Computed values

[ωB97M-V/SMD//B3LYP-D4] first TS of the aqueous Al(OH)₂(H₂O)-AsH₂ + HCl reaction (Al-As bond breaking, cluster model of AlAs), 3 further explicit waters, etchant at 1 mol/L, its parts already together, direct path with no adduct; at this point: H transfer: Wiberg bond index of the Al–As bond to the leaving group = 0.69, IAO partial charge of the central Al = 1.37 e, leaving As atom charge (IAO) = -0.09 e
[RPBE] Ag diffusion along the coincidence interface of Ru(0001) with Ti-terminated TiN(111), matched at 16:13 surface cells, rotated by 13.9°, TiN strained by 0.3% and 0.3% (remark: the same calculation in r2SCAN missed its lab check; an idealized interface): segregation energy from the Ru lattice interior, most stable bulk site as reference (negative = stable segregation) = -0.72 eV
[HSE06 on r²SCAN+rVV10 geometries] ZrO₂:Ti (Pca2₁, Ti on 12.5% of cation sites), (111) film at -2% biaxial strain, one quasi-random Zr28Ti4O64 cell, uniform polarization reversal with oxygen crossing the cation planes, through Pbcm: theoretical band gap Eg (at the transition state) = 4.71 eV
[r²SCAN+rVV10] metal-ferroelectric-metal stack of (001)-oriented P4mm PbTiO₃ and Au(001) electrodes at zero bias, 17 cation planes thick, ending in PbO, fcc Au strained to fit the film, abrupt single-domain model (remark: not checked against measurements): algebraically smaller principal strain of the electrode made commensurate with the film (compression negative) = -5.7 %, first principal strain ε1 of the electrode lattice-matched to the film (tension positive) = -5.7 %
[r²SCAN molecular dynamics] HBr/Si(100) at a coverage of 0.8 HBr per nm² (starting from the clean p(2×2) buckled-dimer surface), recoil ejection of SiH from the surface, kick along the outward normal to the group SiH as a whole, which has 3 Si-Si bonds to the surface and whose Si lies 2.02 Å below the highest atom, 1.18 nm² cell at 0 K, one trajectory after a recoil of 8.174 eV: normal kinetic energy of SiH at 100.93 fs = 0.57 eV, normal kinetic energy of SiH at 127.48 fs = 0.41 eV, normal kinetic energy of SiH at 161.19 fs = 0.37 eV, normal kinetic energy of SiH at 198.42 fs = 0.17 eV, normal kinetic energy of SiH at 260.73 fs = 0.07 eV
[ωB97M-V/SMD//B3LYP-D4] aqueous GeH₂(SiH₃)-SiH₃ + OH⁻ reaction (Ge–Si cleavage, SiGe cluster model), 2 further explicit waters, etchant at 1 mol/L, direct path with no adduct (remark: this method missed its lab check; the change with temperature is unreliable; ωB97M-V's barriers for Ge and SiGe are far above those from measured etch rates): overall free-energy barrier ΔG‡ (80 °C, largest climb from the reactants or any earlier minimum) = 111.9 kJ/mol, log10(k_Eyring/s⁻¹) per bond at 80 °C with 1 mol/L etchant = -3.7
[PBEsol on HSE06 geometries] wurtzite AlN (space group P63mc), O on N's site next to O on N's site, charge +1, spin 1/2, about Cs symmetry, nucleus: Al with 4 N at 1.88 to 1.90 Å, 3.12 Å from the atom with the most spin (remark: this charge is never the stable one; the isotropic part lacks core polarization): ²⁷Al isotropic hyperfine coupling constant = 28.0 MHz, ²⁷Al anisotropic hyperfine constant b (A∥ = a + 2b) = 1.37 MHz
[r²SCAN on r²SCAN+rVV10 geometries] clean TiN(100), reacted SiI4 (split into I3Si (on Ti) and I (on Ti)), coverage 0.86 per nm² (remark: other products may be lower): work function with the adsorbate present = 4.48 eV
[binary-encounter-Bethe (BEB) theory on Hartree-Fock orbitals with an ωB97M-V threshold] gaseous Ni(O2CH)2, name: bis(formato)nickel (remark: not checked against measurements; a ground state's spin is unsure): Maxwell-averaged electron ionisation rate coefficient ⟨σv⟩ at Te = 2 eV = 6.7e-17 m³/s, Maxwell-averaged electron ionisation rate coefficient ⟨σv⟩ at Te = 3 eV = 8.2e-16 m³/s, Maxwell-averaged electron ionisation rate coefficient ⟨σv⟩ at Te = 5 eV = 7.5e-15 m³/s
[r2SCAN] non-crystalline In-Ga oxide of metal composition In:Ga = 1:2, In atom (bonded to 5 O at 2.09 to 2.19 Å), defect-free, quenched sample 8 (remark: such values missed their lab check, which had only other elements; a learned potential made the glass): ¹¹⁵In C_Q = 65 MHz, ηQ = 0.35
[PBEsol] α-cristobalite SiO₂(101) surface with 4.9 single silanol groups per nm², band of the scissor of SiH2 bonded to I and O (one mode per cell) at the reacting site before the step O-SiH2I* + H2O → O-SiH2(OH)* + HI (earlier: SiH2I2 binds at O-H and loses I as HI), 1.6 nm² cell (remark: not checked against measurements): out-of-plane IR intensity per cell = 2.7 km/mol
[r²SCAN+rVV10] wurtzite Al₀.₆₇Sc₀.₃₃N(0001) capacitor with short-circuited Pd(110) electrodes, 8 cation planes thick, ordered alloy with zigzag chains of the rarer cation, fcc Pd strained to fit the film, abrupt single-domain model, at the interface that the polarization points toward (remark: not checked against measurements; the electrode is strained by up to 5.6%; an electrode reconstructed): distance along the interface normal from the film's last cations to the 1st electrode layer = 1.99 Å, first-layer buckling of the electrode = 0.60 Å, areal charge density σ of the nearer electrode half from Bader analysis = -4.81 e/nm², Bader atomic charge averaged over the film's outermost N atoms = -2.15 e, maximum height of the film's N atoms above its outermost cation plane = -0.41 Å
[RPBE on rescaled r²SCAN geometries] TaN (space group Fm-3m), cleavage on the (100) plane, cut between atomic planes 2.20 Å apart, with Ta and N outermost on both sides (remark: not checked against measurements; may be of another magnetic state; in r2SCAN the structure is unstable, or nearly so, even before it's strained; the slab has begun to turn into another phase): unrelaxed cleavage energy (total for both faces) = 2.93 J/m2
[r²SCAN+rVV10] a bilayer of GaSe-type GaInSe2 (Se-In-Ga-Se from the bottom) on ZrSe2 with its upper layer shifted 5/12 of the cell's long diagonal from AbC CbbC stacking, sites lettered from the bottom, anions in capitals, strained to a common lattice, AbC AccA is at 1/3 (remark: not checked against measurements): energy relative to AbC AccA stacking = 9.98 meV per unit cell, interlayer spacing d (between the facing atomic planes) = 3.203 Å, Δφ (electrostatic potential in vacuum, above minus below) = 327.0 mV
[PBEsol] HfO₂:Ti (Pca2₁, Ti on 12.5% of cation sites), (111) film at 0% biaxial strain, one quasi-random Hf28Ti4O64 cell, lowest unconstrained path found for polarization reversal in 32 formula units (remark: not checked against measurements; the saddle is unconfirmed): barrier height for polarization switching = 46.0 meV per formula unit
[PBEsol] diffusion of the pair of substitutional W and a vacancy on Ti sites along the (011) twin boundary in C54 TiSi2, with a the shortest axis and c the longest (remark: not checked against measurements): migration energy barrier in the [100] direction = 4.67 eV, migration energy barrier in the [011̄] direction = 4.44 eV, minimum migration barrier over directions, relative to the bulk value = -1.06 eV, migration barrier in the easiest direction minus the bulk's, plus the segregation energy = -1.34 eV